Simulation summary

crystal & space group & system & theory & remark & result \\
\hline
Lu$_{6}$Co$_{2}$In & Immm, orthorhombic & - & DFT (r2SCAN) & - & shear elastic modulus 39 GPa; elastic modulus 96 GPa \\
Hf$_{5}$Al$_{2}$C$_{3}$ & R-3m, rhombohedral & dilute limit of F doping & DFT (PBEsol) & - & solution energy of F on the C site -2.84 eV; heat of solution of fluorine on the carbon sublattice at the solubility limit 1.79 eV; relaxation volume of F on the C site -0.6 Å^3 \\
InTe2Se & P21/m & - & r2SCAN+rVV10 & - & D$_{calc}$ 6.27 g cm⁻³; energy above the convex hull of competing phases 85 meV per atom; cohesion energy 2.88 eV/atom; electronic DOS g(E$_{F}$) 0.18 per eV per atom \\
Sc$_{4}$Bi$_{3}$Te & Cmmm, orthorhombic & cobalt interstitial (Co$_\text{i}$) & r2SCAN+rVV10 & sensitive to the k-mesh & interstitial cobalt binding energy -0.61 eV \\
Ni$_{5}$Si$_{2}$ & Cccm, orthorhombic & beryllium interstitial (Be$_\text{i}$) & DFT (r2SCAN) & - & volume occupied by a single inserted Be atom 7.8 Å^3; net spin moment change of the simulation cell after inserting one beryllium atom 0.00 μ_B \\
Bi$_{11}$In$_{20}$RuSe$_{48}$ & P1, triclinic & - & r2SCAN+rVV10 & - & magnetization M 0.00 Bohr magnetons per atom \\
RhCu$_{2}$ & P-3m1, trigonal & - & vdW-DF-cx & - & ΔE$_{f}$ 0.04 eV/atom \\
Bi$_{2}$In$_{4}$S$_{9}$ & P2$_{1}$/m, monoclinic & - & r2SCAN+rVV10 & - & energy to create one sulfur vacancy on a crystal facet 1.02 eV \\